DFT results

crystal  system  method  remark  result
nitrogen loss from adsorbed NH₂N (NH₂N* → NH₂* + N*) on the Hf/N-terminated HfN(100) slab  -  rev-vdW-DF2  this method missed its lab check; the program warned about an electronic state  activation energy from the adsorbed reactant 0.76 eV
reaction CCHCHCHC* → CHCHCHC* + C* on Si-terminated hexagonal MoSi2(10-11)  -  rev-vdW-DF2  this method missed its lab check; the saddle has no imaginary mode on a rigid slab; the surface itself rearranges; the barrier may be too low, as DFT didn't follow the whole path  activation energy from the adsorbed reactant 1.64 eV
CHCHCHCHCH* → CHCHCHCHC* + H* on Co(0001)  -  optB88-vdW//rev-vdW-DF2  the same calculation in rev-vdW-DF2 missed its lab check  activation energy from the adsorbed reactant 0.32 eV
CCCH₂O* → CH₂CC* + O* on Cu(111)  -  optB88-vdW//rev-vdW-DF2  the same calculation in rev-vdW-DF2 missed its lab check  activation energy from the adsorbed reactant 0.76 eV
CH₃C(O)₂CC(CH₂)O* fragmentation step giving CH₃C(O)O* + CH₂C(C)O* on an Mo(111) slab  -  rev-vdW-DF2  this method missed its lab check  activation energy from the adsorbed reactant 0.49 eV
SiC* → C* + Si* on Al/Co-terminated CoAl(110)  -  r²SCAN+rVV10//rev-vdW-DF2  the same calculation in rev-vdW-DF2 missed its lab check; the slab's lower magnetic state isn't used  activation energy from the adsorbed reactant 0.39 eV
SiCl₂* → SiCl* + Cl* on W(110)  -  RPBE//rev-vdW-DF2  further bonds break past the saddle  activation energy from the adsorbed reactant 0.08 eV; apparent activation barrier, referenced to the gas-phase reactant -2.06 eV
surface reaction AlH(CH₃)Cl_ads → AlHCl_ads + CH₃_ads on RuAl(100), Al termination  -  rev-vdW-DF2  this method missed its lab check  activation energy from the adsorbed reactant 1.26 eV; apparent activation barrier, referenced to the gas-phase reactant -1.02 eV
CCHCHC(C)C* dissociation into CCHCHCC* and C* on Ru(0001)  -  r²SCAN+rVV10//rev-vdW-DF2  the same calculation in rev-vdW-DF2 missed its lab check  activation energy from the adsorbed reactant 0.95 eV
reaction RhO(cod)* → RhO* + cod* on Rh(111)  cod: 1,5-cyclooctadiene  rev-vdW-DF2  this method missed its lab check; DFT didn't follow the whole path  activation energy from the adsorbed reactant 1.84 eV
reaction Ta((CH3)3CN)(N(CH3)2)* → Ta(N(CH3)2)* + (CH3)3CN* on N-terminated ε-TaN(10-11)  -  r²SCAN+rVV10//rev-vdW-DF2  the same calculation in rev-vdW-DF2 missed its lab check; the saddle has no imaginary mode on a rigid slab  activation energy from the adsorbed reactant 1.03 eV
reaction SiH₂F* → SiHF* + H* on Ru/Si-terminated CsCl-type RuSi(110)  -  rev-vdW-DF2  this method missed its lab check  activation energy from the adsorbed reactant 0.54 eV
AlH₂(N(CH₃)₃)* → AlH(N(CH₃)₃)* + H* on Al/Sc-terminated Al₃Sc(111)  -  RPBE//rev-vdW-DF2  -  activation energy from the adsorbed reactant 0.42 eV
reaction Ir(EtCp)* → Ir(cyclo[C(CHCH3)CHCHCHCH])* + H* on Ir(211)  -  rev-vdW-DF2  this method missed its lab check  activation energy from the adsorbed reactant 0.54 eV
CNH₂* → NH₂* + C* on Si-terminated tetragonal WSi₂(112)  -  optB88-vdW//rev-vdW-DF2  the same calculation in rev-vdW-DF2 missed its lab check; the surface itself rearranges  activation energy from the adsorbed reactant 0.89 eV
*CHNH₂ → *CHNH + *H on NbSi₂(101̄2) (Si-terminated)  -  optB88-vdW//rev-vdW-DF2  the same calculation in rev-vdW-DF2 missed its lab check; the surface itself rearranges  activation energy from the adsorbed reactant 1.00 eV
elementary step SiO* → O* + Si* on C54-TiSi₂(111) with Si termination  -  RPBE//rev-vdW-DF2  -  activation energy from the adsorbed reactant 0.40 eV; apparent activation barrier, referenced to the gas-phase reactant -1.31 eV
reaction Cu(dmap)2* → Cu(dmap)* + dmap* on Al-terminated θ-CuAl2(001) precovered with 15.9 Al per nm²  1.83 nm² cell, dmap: 1-dimethylamino-2-propoxide  r²SCAN+rVV10//rev-vdW-DF2  the same calculation in rev-vdW-DF2 missed its lab check on clean surfaces' barriers; an adsorbed state may be short-lived; the surface itself rearranges  activation energy from the adsorbed reactant 0.03 eV
the reaction CH3NC(CH3)NCH* → CH3NC(CH3)NC* + H* on Co/Si-terminated CoSi(100)  -  rev-vdW-DF2  this method missed its lab check; the saddle has no imaginary mode on a rigid slab; a much lower path may exist  activation energy from the adsorbed reactant 1.07 eV
*SiH₃CH₂CHCH₂ → *SiH₂CH₂CHCH₂ + *H on NiSi₂(111) (Si-terminated)  -  rev-vdW-DF2  this method missed its lab check  activation energy from the adsorbed reactant 0.73 eV; apparent activation barrier, referenced to the gas-phase reactant -0.33 eV
dissociation of adsorbed Ni(CH₂CHCH₂) into adsorbed Ni(CH₂CHCH) and H on the Al/Ni-terminated NiAl(110) surface  -  RPBE//rev-vdW-DF2  -  activation energy from the adsorbed reactant 1.52 eV
CCCHCCC* → CCHCC* + C2* on Al/Ir-terminated IrAl(110)  -  optB88-vdW//rev-vdW-DF2  the same calculation in rev-vdW-DF2 missed its lab check  activation energy from the adsorbed reactant 1.49 eV
reaction Al(Cp)* → Al* + (Cp)* on Al-terminated Al3Ti(110)  -  r²SCAN+rVV10//rev-vdW-DF2  the same calculation in rev-vdW-DF2 missed its lab check  activation energy from the adsorbed reactant 0.98 eV; apparent activation barrier, referenced to the gas-phase reactant -1.34 eV
decomposition of *N₂ to 2 *N over IrSi(011) with Si termination (axis convention b < a < c)  -  RPBE//rev-vdW-DF2  a much lower path may exist  activation energy from the adsorbed reactant 3.54 eV; apparent activation barrier, referenced to the gas-phase reactant 3.60 eV
*BHOCH(CH₂N(CH₃)₂)(CH₃) → *dmap + *BH step on nickel (111)  dmap: 1-dimethylamino-2-propoxide  rev-vdW-DF2  this method missed its lab check  activation energy from the adsorbed reactant 1.36 eV
CHCHO* fragmentation step giving HCO* + CH* on an Pt(111) slab  -  optB88-vdW//rev-vdW-DF2  the same calculation in rev-vdW-DF2 missed its lab check  activation energy from the adsorbed reactant 0.93 eV
*SiBrI₂ → *SiBrI + *I on Mo₃Si(110) (Si-terminated)  -  RPBE//rev-vdW-DF2  -  activation energy from the adsorbed reactant 0.20 eV
the reaction MoO(NH3)* → Mo(NH2)(OH)* on Mo/N-terminated β-Mo2N(001)  -  RPBE//rev-vdW-DF2  -  activation energy from the adsorbed reactant 1.20 eV
dissociation of adsorbed TiHNCl into adsorbed TiNCl and H on the N/Ti-terminated TiN(100) surface  -  RPBE//rev-vdW-DF2  -  activation energy from the adsorbed reactant 1.64 eV
dissociation of adsorbed COOH into adsorbed CO₂ and an adsorbed H atom on Si-terminated PtSi(011) (axes b < a < c)  -  rev-vdW-DF2  this method missed its lab check  activation energy from the adsorbed reactant 0.68 eV
elementary step Al(N(CH₃)₂)3I* → Al(N(CH₃)₂)3* + I* over the Al-terminated (110) surface of γ-TiAl  -  r²SCAN+rVV10//rev-vdW-DF2  the same calculation in rev-vdW-DF2 missed its lab check; the slab's lower magnetic state isn't used  activation energy from the adsorbed reactant 0.89 eV
CH₃CHCH₂_ad → CH₃CHCH_ad + H_ad on RhSi(011) (MnP-type, Si-terminated, axes b < a < c)  -  optB88-vdW//rev-vdW-DF2  the same calculation in rev-vdW-DF2 missed its lab check  activation energy from the adsorbed reactant 0.99 eV; apparent activation barrier, referenced to the gas-phase reactant -0.03 eV